NV2 (space group P-31m, trigonal), cadmium diffusion by exchange with a vacancy, substituting for V, as a complex with a vacant V site | DFT-r2SCAN | Bader charge of Cd (at the transition state) 0.23 e | magnetic moment of Cd (at the transition state) 0 μB | relaxation volume (at the transition state) 7.4 Å³ | shortest Cd-N distance (at the transition state) 2.21 Å | shortest Cd-V distance (at the transition state) 2.65 Å